Simulation summary

- Pb2CdSe3 (Immm): r²SCAN lattice constant a 4.215 Å, lattice constant b 6.106 Å, lattice constant c 12.73 Å, density 7.739 g/cm³, mean distance to the nearest neighbour 2.918 Å, mean distance from Se to its 6 nearest neighbours 3.015 Å